Formula, Case, Method, Remark, ΔE_seg from a substitutional site in bulk NiAl (negative = attractive) [eV]
W substituting for Ni at the Σ3 (112)[1-10] symmetric tilt grain boundary in CsCl-type NiAl, "substituting for Ni 1.3 Å from the boundary plane, one solute atom per 0.80 nm²", r2SCAN meta-GGA, not checked against measurements, -0.31